Simulation summary

[DFT-HSE06] InGaP2 (space group P-4m2): calculated Eg (with SOC) = 1.80 eV; vs expt.: InGaP2 (phase not stated): band gap 1.86 eV (lattice-matched to GaAs; varies with ordering)
[r2SCAN+rVV10] Co (0001) coating on fluorite-structured CaF₂ (111) (remark: this method failed a lab check: a work of adhesion's change between two substrates): interface separation energy = 0.49 J/m^2, work of adhesion (capped at twice the metal surface energy) = 0.49 J/m^2, wetting angle = 144 degrees
[r2SCAN+rVV10] Ir(111) on LaPO4(010) (monazite structure) (remark: this method failed a lab check: a work of adhesion's change between two substrates): interface separation energy = 0.64 J/m^2, work of adhesion (capped at twice the metal surface energy) = 0.64 J/m^2, wetting angle = 141 degrees
[DFT-r2SCAN] amorphous ZrO₂ with a Fe₃Ca metal gate (remark: a learned potential made the glass; this method failed a lab check: effective work function on HfO₂): metal gate effective work function = 3.534 eV
[r2SCAN+rVV10] hexagonal V₂AlC (0001) grown on cubic Rb₂PtCl₆ (111): minimum atom–atom distance between film and substrate = 2.39 Å, interface dipole = -0.57 eV
[DFT-r2SCAN] gold contact on GaAs, Au(001)/GaAs(001), with beryllium on the gallium site at the interface, 1.56·10¹⁴ at./cm² (remark: a nearly equal site gives another shift; the reference site may not be converged; an idealized interface; this method failed its lab check on Si and Ge): energy of segregation to the interface from within GaAs = -0.39 eV
[r2SCAN+rVV10] Ni (111) coating on Co2Si-structured Ni₂Si (210) (remark: this method failed its lab check): interface separation energy = 4.36 J/m^2, work of adhesion (capped at twice the metal surface energy) = 4.36 J/m^2, wetting angle = 40 degrees
[r2SCAN with HSE06 band edges] Ga₂AsP (110) covered by WSi₂ (remark: this method failed a lab check: a barrier's change between two contacts on one III–V crystal; this method failed a lab check: a barrier's change between two nitrides or other such compounds on Si or Ge): ΦBn = 1.07 eV, ΦBp = 0.74 eV
[DFT-r2SCAN] Si (111) covered by α-FeSi₂, with Ba segregation: specific interfacial energy = 1.23 J/m^2
[r2SCAN+rVV10] Au (111) coating on Sc-terminated aluminium diboride-structured ScB₂ (112̄1): interface separation energy = 2.75 J/m^2, work of adhesion (capped at twice the metal surface energy) = 2.45 J/m^2, wetting angle = 0 degrees, interfacial separation = 1.65 Å
[r2SCAN+rVV10] rhombohedral GeTe (112̄0) grown on tetragonal MgF₂ (110): work of separation per unit area = 0.24 J/m^2, minimum atom–atom distance between film and substrate = 2.72 Å, interface dipole = -0.24 eV
[r2SCAN+rVV10 with HSE06 band edges] Rh(001) on NaCl(110) (rock salt structure): ΦBn = 2.64 eV
[r2SCAN+rVV10] Au (111) coating on molybdenum disilicide-structured WSi₂ (110): interface separation energy = 2.58 J/m^2, work of adhesion (capped at twice the metal surface energy) = 2.45 J/m^2, wetting angle = 0 degrees, interfacial separation = 2.27 Å
[r2SCAN+rVV10] cubic ZnGa₂O₄ (100) grown on hexagonal WN (101̄2) (remark: carriers leaked into the film; this method missed its lab check): out-of-plane electronic dielectric constant of the film = 3.92
[HSE06 + spin-orbit coupling] junction between In₀.₃₁₂₅Al₀.₆₈₇₅As₀.₅₆₂₅P₀.₄₃₇₅ and In₀.₁₈₇₅Ga₀.₈₁₂₅As on GaAs(001): conduction band offset ΔEc (positive if lower in In₀.₃₁₂₅Al₀.₆₈₇₅As₀.₅₆₂₅P₀.₄₃₇₅) = -0.324 eV, valence band offset ΔEv (positive if lower in In₀.₁₈₇₅Ga₀.₈₁₂₅As) = -0.591 eV, calculated bandgap of In₀.₃₁₂₅Al₀.₆₈₇₅As₀.₅₆₂₅P₀.₄₃₇₅ = 1.949 eV, calculated bandgap of In₀.₁₈₇₅Ga₀.₈₁₂₅As = 1.035 eV
[DFT-r2SCAN] amorphous Al₂O₃ with a crystalline PtRe metal gate, interfacial oxygen 7 nm⁻² (remark: a learned potential made the glass): Φm of the separated electrode = 6.178 eV, work of separation W_sep without relaxation = 1.523 J/m^2